We ran DFT (r2SCAN) on crystalline InGaZnO4 (R3m) containing 4.9×10²⁰ cm⁻³ of substitutional Zr on 4% of the Zn positions (regular array of neutral impurities, Ga and Zn on separate planes, crystal clamped at its undoped r2SCAN lattice) (remark: not checked against measurements) and found that its mean lattice strain Δa/a on cell relaxation is 0.263 %, its c-axis lattice strain upon cell relaxation is 0.407 %, its basal-plane strain upon cell relaxation is 0.192 %, its solute lattice expansion coefficient (linear strain per solute number density) is 5.37 Å^3 and its theoretical lattice-strain contribution to the doping-induced band gap change is -0.034 eV.
We ran DFT (r2SCAN) on S-doped InN (P63mc, 1.39% of N sites substituted, 4.5×10²⁰ cm⁻³) (host at its undoped r2SCAN lattice constants, with an ordered array of neutral impurities) (remark: not checked against measurements) and found that its mean lattice strain Δa/a on cell relaxation is 0.269 %, its c-axis lattice strain upon cell relaxation is 0.327 %, its basal-plane strain upon cell relaxation is 0.240 % and its solute lattice expansion coefficient (linear strain per solute number density) is 6.04 Å^3.
When GaSb (F-43m) with Ge on 6.25% of the Sb sites (1.1×10²¹ cm⁻³) (periodic array of neutral dopants, at the undoped r2SCAN+rVV10 lattice) is calculated with DFT (r2SCAN), the mean lattice strain Δa/a on cell relaxation is -0.472 % and the solute lattice expansion coefficient (linear strain per solute number density) is -4.30 Å^3.
We ran DFT (r2SCAN) on CdTe:Li (F-43m, N_Li = 4.5×10²⁰ cm⁻³, 3.12% of Cd sites) (periodic neutral dopants, pristine r2SCAN+rVV10 cell) (remark: not checked against measurements) and found that its mean lattice strain Δa/a on cell relaxation is -0.186 %, its solute lattice expansion coefficient (linear strain per solute number density) is -4.13 Å^3 and its theoretical lattice-strain contribution to the doping-induced band gap change is 0.018 eV.
When anatase TiO2 (I41/amd) doped with Ge on 3.12% of the Ti sites (9.1×10²⁰ cm⁻³) (host at its undoped r2SCAN lattice constants, with an ordered array of neutral impurities) is calculated with DFT (r2SCAN) (remark: not checked against measurements), the mean lattice strain Δa/a on cell relaxation is -0.078 %, the c-axis lattice strain upon cell relaxation is -0.014 %, the basal-plane strain upon cell relaxation is -0.110 %, the solute lattice expansion coefficient (linear strain per solute number density) is -0.85 Å^3 and the theoretical lattice-strain contribution to the doping-induced band gap change is 0.007 eV.
We ran r2SCAN+rVV10 on HfS2:Br (space group P-3m1) with Br substituting 2.08% of S, [Br_S] = 6.2×10²⁰ cm⁻³ (bulk layered solid, periodic dopant array in the neutral charge state, lattice constrained to that of the undoped solid (r2SCAN+rVV10)) (remark: not checked against measurements) and found that its mean lattice strain Δa/a on cell relaxation is 0.100 %, its c-axis lattice strain upon cell relaxation is 0.392 %, its basal-plane strain upon cell relaxation is -0.046 %, its solute lattice expansion coefficient (linear strain per solute number density) is 1.61 Å^3 and its theoretical lattice-strain contribution to the doping-induced band gap change is 0.015 eV.
When antimony-doped 2H-MoSe2 (P63/mmc) at a doping concentration of 2.0×10²¹ cm⁻³ (6.25% of Se sites) (bulk layered solid, periodic dopant array in the neutral charge state, lattice constrained to that of the undoped solid (r2SCAN+rVV10)) is calculated with r2SCAN+rVV10 (remark: not checked against measurements; rough, as the carriers share unlike valleys), the mean lattice strain Δa/a on cell relaxation is 0.314 %, the c-axis lattice strain upon cell relaxation is 0.336 %, the basal-plane strain upon cell relaxation is 0.302 %, the solute lattice expansion coefficient (linear strain per solute number density) is 1.55 Å^3 and the theoretical lattice-strain contribution to the doping-induced band gap change is 0.012 eV.
We ran DFT (r2SCAN) on SiGe:Cd (F-43m, N_Cd = 7.3×10²⁰ cm⁻³, 3.12% of Si sites) (ordered alloy, periodic dopants in charge state q = 0, undoped lattice parameters from r2SCAN) (remark: not checked against measurements) and found that its mean lattice strain Δa/a on cell relaxation is 0.254 %, its solute lattice expansion coefficient (linear strain per solute number density) is 3.46 Å^3 and its theoretical lattice-strain contribution to the doping-induced band gap change is 0.012 eV.
When AlAs:C (F-43m, N_C = 6.8×10²⁰ cm⁻³, 3.12% of Al sites) (host at its undoped r2SCAN lattice constants, with an ordered array of neutral impurities) is calculated with DFT (r2SCAN) (remark: not checked against measurements), the mean lattice strain Δa/a on cell relaxation is -0.452 %, the solute lattice expansion coefficient (linear strain per solute number density) is -6.62 Å^3 and the theoretical lattice-strain contribution to the doping-induced band gap change is -0.020 eV.
We ran DFT (r2SCAN) on AlSb:S (F-43m, N_S = 5.4×10²⁰ cm⁻³, 3.12% of Sb sites) (periodic neutral dopants, pristine r2SCAN+rVV10 cell) (remark: not checked against measurements) and found that its mean lattice strain Δa/a on cell relaxation is -0.299 %, its solute lattice expansion coefficient (linear strain per solute number density) is -5.58 Å^3 and its theoretical lattice-strain contribution to the doping-induced band gap change is -0.012 eV.
When tellurium-doped 2H-MoS2 (P63/mmc) at a doping level of 3.7×10²⁰ atoms/cm³ (1% S-site substitution) (bulk layered solid, periodic dopant array in the neutral charge state, lattice constrained to that of the undoped solid (r2SCAN+rVV10)) is calculated with r2SCAN+rVV10 (remark: not checked against measurements), the mean lattice strain Δa/a on cell relaxation is 0.188 %, the c-axis lattice strain upon cell relaxation is 0.378 %, the basal-plane strain upon cell relaxation is 0.093 %, the solute lattice expansion coefficient (linear strain per solute number density) is 5.10 Å^3 and the theoretical lattice-strain contribution to the doping-induced band gap change is 0.019 eV.
When chlorine-doped cubic SrTiO3 (space group Pm-3m), 2.08% O-site substitution, 1.0×10²¹ cm⁻³ (host at its undoped r2SCAN lattice constants, with an ordered array of neutral impurities) is calculated with DFT (r2SCAN) (remark: not checked against measurements; forms that distort the whole host were lower), the mean lattice strain Δa/a on cell relaxation is 0.542 %, the solute lattice expansion coefficient (linear strain per solute number density) is 5.17 Å^3 and the theoretical lattice-strain contribution to the doping-induced band gap change is -0.036 eV.